Simulation summary

Within r2SCAN meta-GGA, C14 Ta₂Ni₃Si is found to have a bulk modulus of 240 GPa. Within r2SCAN meta-GGA, Mg14Ti7O12N9 in P-3m1 is found to have a bulk modulus of 202 GPa. Within r2SCAN meta-GGA, KCu4Se3 in P4/mmm is found to have a bulk modulus of 46 GPa. Within r2SCAN meta-GGA, BeGeN₂ in No. 26 is found to have a bulk modulus of 212 GPa.